tetragonal MoTa (P4/nmm, no. 129) by r2SCAN meta-GGA => E_form -0.18 eV atom⁻¹